Simulation summary

amorphous HfO2 with 6.7 OH per nm², band of the bend of OH bonded to two Hf (the 3rd highest in wavenumber of 5 such; 2 modes per cell) at the reacting site after the step O-H* + O-HfCl3* → (O)2HfCl2* + HCl (earlier: HfCl4 binds at O-H and loses Cl as HCl), 1.2 nm² cell; PBEsol (remark: such values missed their lab check in r2SCAN+rVV10; one small patch, and a learned potential made the glass; the product may have lower forms); intensity-weighted band centre (harmonic): 788 cm-1
fluorine-terminated (101) surface of α-cristobalite SiO₂ with 4.9 F atoms/nm², N atom (bonded to 2 C and Si) of intact adsorbed SiMe2(NMe2)2, θ = 0.61 nm⁻²; PBEsol ΔSCF on r²SCAN+rVV10 geometries (remark: not checked against measurements); N 1s BE shift referenced to N attached to 2 C and one Si in BDMADMS vapor: 1.17 eV